Calculated properties

Bi1 Se2 Y4 in Cmcm by r2SCAN+rVV10 => per-atom electron population of the occupied Y(4d) states 2.2, centre of gravity of the occupied Y 4d states with respect to the Fermi energy -2.56 eV, per-atom electron population of the occupied Bi(6s) states 1.6, centre of gravity of the occupied Bi 6s states with respect to the Fermi energy -11.49 eV, per-atom electron population of the occupied Bi(6p) states 3.8, centre of gravity of the occupied Bi 6p states with respect to the Fermi energy -3.04 eV
Cu1 N7 P4 in Pmn2$_1$ by DFT-r2SCAN => per-atom electron population of the occupied Cu(3d) states 9.7, copper 3d band centre (filled states only, valence band top at zero) -0.75 eV, per-atom electron population of the occupied P(3p) states 1.4, phosphorus 3p band centre (filled states only, valence band top at zero) -8.26 eV, per-atom electron population of the occupied N(2p) states 4.2, nitrogen 2p band centre (filled states only, valence band top at zero) -5.22 eV
Co2 Mn3 O24 P6 Sn1 in P1 by r2SCAN+U => per-atom electron population of the occupied Sn(5p) states 0.9, tin 5p band centre (filled states only, valence band top at zero) -7.05 eV, per-atom electron population of the occupied P(3p) states 1.0, phosphorus 3p band centre (filled states only, valence band top at zero) -6.30 eV, per-atom electron population of the occupied O(2p) states 5.1, oxygen 2p band centre (filled states only, valence band top at zero) -4.11 eV
Fe1 Ni3 Pd12 in P4/mmm by DFT-r2SCAN => per-atom electron population of the occupied Fe(3d) states 6.3, centre of gravity of the occupied Fe 3d states with respect to the Fermi energy -4.02 eV, per-atom electron population of the occupied Ni(3d) states 8.7, centre of gravity of the occupied Ni 3d states with respect to the Fermi energy -1.88 eV, per-atom electron population of the occupied Pd(4d) states 9.3, centre of gravity of the occupied Pd 4d states with respect to the Fermi energy -2.92 eV
Al1 F3 in P4/mbm by DFT-r2SCAN => per-atom electron population of the occupied Al(3p) states 0.5, aluminum 3p band centre (filled states only, valence band top at zero) -3.69 eV, per-atom electron population of the occupied F(2p) states 5.7, fluorine 2p band centre (filled states only, valence band top at zero) -2.09 eV
ordered TlSn$_{0.5}$Ge$_{0.5}$Br$_3$ in P2$_1$/c by r2SCAN+rVV10 => per-atom electron population of the occupied Tl(6s) states 2.0, thallium 6s band centre (filled states only, valence band top at zero) -4.83 eV, per-atom electron population of the occupied Tl(6p) states 0.8, per-atom electron population of the occupied Sn(5s) states 1.9, tin 5s band centre (filled states only, valence band top at zero) -5.91 eV, per-atom electron population of the occupied Sn(5p) states 1.5
Mn1 N1 Ni2 Pd1 in P4/mmm by DFT-r2SCAN => per-atom electron population of the occupied N(2p) states 4.4, centre of gravity of the occupied N 2p states with respect to the Fermi energy -6.12 eV
Cs2 La6 N2 Te7 in C2/m by r2SCAN+rVV10 => per-atom electron population of the occupied Cs(5p) states 6.0, cesium 5p band centre (filled states only, valence band top at zero) -8.36 eV, per-atom electron population of the occupied La(5d) states 1.8, lanthanum 5d band centre (filled states only, valence band top at zero) -2.16 eV, per-atom electron population of the occupied La(4f) states 0.2, lanthanum 4f band centre (filled states only, valence band top at zero) -0.96 eV
beta-KBiP2Se6 by r2SCAN+rVV10 => per-atom electron population of the occupied K(3p) states 6.0, potassium 3p band centre (filled states only, valence band top at zero) -12.88 eV, per-atom electron population of the occupied Bi(6s) states 2.0, bismuth 6s band centre (filled states only, valence band top at zero) -10.23 eV, per-atom electron population of the occupied Bi(6p) states 2.2, per-atom electron population of the occupied P(3p) states 3.0
AgMgScF6 in P-31c by DFT-r2SCAN => per-atom electron population of the occupied Ag(4d) states 10, silver 4d band centre (filled states only, valence band top at zero) -0.54 eV, per-atom electron population of the occupied Sc(3d) states 1.0, scandium 3d band centre (filled states only, valence band top at zero) -4.81 eV, per-atom electron population of the occupied F(2p) states 5.7, fluorine 2p band centre (filled states only, valence band top at zero) -4.14 eV
Ag1 C1 Th3 in Cmcm by DFT-r2SCAN => per-atom electron population of the occupied Th(6d) states 2.8, centre of gravity of the occupied Th 6d states with respect to the Fermi energy -1.81 eV, per-atom electron population of the occupied Th(5f) states 0.4, centre of gravity of the occupied Th 5f states with respect to the Fermi energy -1.53 eV, per-atom electron population of the occupied Ag(4d) states 9.6, centre of gravity of the occupied Ag 4d states with respect to the Fermi energy -5.32 eV
Ba2 Ir1 Rh1 Zn6 in R$\bar{3}$m by DFT-r2SCAN => per-atom electron population of the occupied Ba(5p) states 6.0, centre of gravity of the occupied Ba 5p states with respect to the Fermi energy -14.09 eV, per-atom electron population of the occupied Rh(4d) states 8.9, centre of gravity of the occupied Rh 4d states with respect to the Fermi energy -2.33 eV, per-atom electron population of the occupied Ir(5d) states 8.7, centre of gravity of the occupied Ir 5d states with respect to the Fermi energy -2.56 eV
La5 Sb1 Si2 in I4/mcm by DFT-r2SCAN => per-atom electron population of the occupied La(5d) states 2.2, centre of gravity of the occupied La 5d states with respect to the Fermi energy -1.56 eV, per-atom electron population of the occupied La(4f) states 0.1, centre of gravity of the occupied La 4f states with respect to the Fermi energy -1.36 eV, per-atom electron population of the occupied Si(3p) states 2.8, centre of gravity of the occupied Si 3p states with respect to the Fermi energy -2.05 eV
Hf2 In3 Ti4 in C2/m by DFT-r2SCAN => per-atom electron population of the occupied Hf(5d) states 3.1, centre of gravity of the occupied Hf 5d states with respect to the Fermi energy -1.56 eV, per-atom electron population of the occupied Ti(3d) states 2.9, centre of gravity of the occupied Ti 3d states with respect to the Fermi energy -1.10 eV, per-atom electron population of the occupied In(5s) states 1.1, centre of gravity of the occupied In 5s states with respect to the Fermi energy -6.09 eV
ZrRu4Sn3 in I4/mmm by DFT-r2SCAN => per-atom electron population of the occupied Zr(4d) states 2.9, centre of gravity of the occupied Zr 4d states with respect to the Fermi energy -3.48 eV, per-atom electron population of the occupied Ru(4d) states 7.6, centre of gravity of the occupied Ru 4d states with respect to the Fermi energy -2.91 eV, per-atom electron population of the occupied Sn(5s) states 1.2, centre of gravity of the occupied Sn 5s states with respect to the Fermi energy -9.23 eV
Ir1 Pt1 Sn4 Sr2 in Amm2 by DFT-r2SCAN => per-atom electron population of the occupied Sn(5p) states 2.9, centre of gravity of the occupied Sn 5p states with respect to the Fermi energy -3.05 eV